Calculated properties

At the evGW0@r²SCAN level, F4 In2 Sn1 (I4/mmm) shows an onset of strong absorption (10 per μm) of 3.397 eV, a reflectance at 589 nm of 17.08 %, a refractive index at 589 nm of 2.409, an extinction coefficient at 589 nm of 0.000, a refractive index at 193 nm of 1.218 and an extinction coefficient at 193 nm of 1.433.
At the hybrid DFT (HSE06) level, B4 In1 N5 (Imm2) shows an onset of strong absorption (10 per μm) of 5.295 eV, a reflectance at 589 nm of 14.67 %, a refractive index at 589 nm of 2.241, an extinction coefficient at 589 nm of 0.000, a refractive index at 193 nm of 2.428 and an extinction coefficient at 193 nm of 0.543.
At the r²SCAN+rVV10 level, Bi1 Br1 Po1 (P3m1) ([11-20] axis strained uniaxially by +3%) shows an onset of strong absorption (10 per μm) of 1.817 eV, a reflectance at 589 nm of 42.45 %, a refractive index at 589 nm of 4.560, an extinction coefficient at 589 nm of 0.886, a refractive index at 193 nm of 0.671 and an extinction coefficient at 193 nm of 1.265.
According to r²SCAN+D3(BJ), carbon disulfide (Cmce) (external pressure of 1 GPa) has an onset of strong absorption (10 per μm) of 3.193 eV, a reflectance at 589 nm of 19.47 %, a refractive index at 589 nm of 2.579, an extinction coefficient at 589 nm of 0.000, a refractive index at 193 nm of 1.232 and an extinction coefficient at 193 nm of 0.102.
According to B3LYP, cubic inverse perovskite Ca3GeO (external pressure of 2 GPa) has an onset of strong absorption (10 per μm) of 1.425 eV, a reflectance at 589 nm of 33.65 %, a refractive index at 589 nm of 3.368, an extinction coefficient at 589 nm of 1.107, a refractive index at 193 nm of 1.064 and an extinction coefficient at 193 nm of 1.833.
At the evGW0@PBEsol level, AlBiSe (Pnma) (on the lattice of AlBiTe) shows an onset of strong absorption (10 per μm) of 2.205 eV, a reflectance at 589 nm of 32.03 %, a refractive index at 589 nm of 3.571, a refractive index at 193 nm of 1.357 and an extinction coefficient at 193 nm of 1.982.
At the r²SCAN+rVV10 level, Fe1 Ge1 Ru1 Ti1 (F-43m) shows an onset of strong absorption (10 per μm) of 1.251 eV, a reflectance at 589 nm of 56.19 %, a refractive index at 589 nm of 6.147, an extinction coefficient at 589 nm of 2.246, a refractive index at 193 nm of 1.480 and an extinction coefficient at 193 nm of 2.342.
According to mTASK, thortveitite-type Mg2As2O7 (C2/m) (+2% uniaxial strain along [010]) has an onset of strong absorption (10 per μm) of 6.625 eV, a reflectance at 589 nm of 5.564 %, a refractive index at 589 nm of 1.617, an extinction coefficient at 589 nm of 0.000, a refractive index at 193 nm of 1.927 and an extinction coefficient at 193 nm of 0.084.
When LaF3 (P-3c1) is measured, the refractive index is 1.602 (at 546 nm). At the DFT-LDA level, lanthanum fluoride (P63/mmc) shows an onset of strong absorption (10 per μm) of 6.543 eV, a reflectance at 589 nm of 7.676 %, a refractive index at 589 nm of 1.766, an extinction coefficient at 589 nm of 0.000, a refractive index at 193 nm of 2.258 and an extinction coefficient at 193 nm of 0.045.
At the DFT (PBEsol) level, Cl6 Mn1 Ti1 (R-3) shows an onset of strong absorption (10 per μm) of 1.032 eV, a reflectance at 589 nm of 25.90 %, a refractive index at 589 nm of 3.021, an extinction coefficient at 589 nm of 0.373, a refractive index at 193 nm of 1.732 and an extinction coefficient at 193 nm of 0.612.
At the DFT (r2SCAN) level, ordered Mg0.8Hg0.2S (R-3m) shows an onset of strong absorption (10 per μm) of 3.068 eV, a reflectance at 589 nm of 21.89 %, a refractive index at 589 nm of 2.758, an extinction coefficient at 589 nm of 0.024, a refractive index at 193 nm of 2.806 and an extinction coefficient at 193 nm of 1.879.
At the DFT (PBEsol) level, K2Sn2O5 (C2/m) shows an onset of strong absorption (10 per μm) of 2.881 eV, a reflectance at 589 nm of 12.63 %, a refractive index at 589 nm of 2.093, an extinction coefficient at 589 nm of 0.126, a refractive index at 193 nm of 1.878 and an extinction coefficient at 193 nm of 0.541.
At the DFT (r2SCAN) level, ordered Ga0.2Al0.8P0.8As0.2 (R3m) (+2.4% [0001]/[11-20] shear strain) shows an onset of strong absorption (10 per μm) of 3.462 eV, a reflectance at 589 nm of 26.61 %, a refractive index at 589 nm of 3.131, an extinction coefficient at 589 nm of 0.001, a refractive index at 193 nm of 1.618 and an extinction coefficient at 193 nm of 3.005.
According to r²SCAN+D3(BJ), F2 O3 Te2 (P-1) ([100] axis strained uniaxially by +2.4%) has an onset of strong absorption (10 per μm) of 4.175 eV, a reflectance at 589 nm of 13.16 %, a refractive index at 589 nm of 2.139, an extinction coefficient at 589 nm of 0.000, a refractive index at 193 nm of 2.078 and an extinction coefficient at 193 nm of 1.007.
According to hybrid DFT (HSE06), As2 Ca1 O8 Ti1 (P-3) has an onset of strong absorption (10 per μm) of 4.761 eV, a reflectance at 589 nm of 10.76 %, a refractive index at 589 nm of 1.976, an extinction coefficient at 589 nm of 0.000, a refractive index at 193 nm of 1.945 and an extinction coefficient at 193 nm of 0.750.
According to r²SCAN0, ordered PbCd3S3.5Se0.5 (P3m1) has an onset of strong absorption (10 per μm) of 3.576 eV, a reflectance at 589 nm of 16.52 %, a refractive index at 589 nm of 2.369, an extinction coefficient at 589 nm of 0.000, a refractive index at 193 nm of 2.515 and an extinction coefficient at 193 nm of 1.433.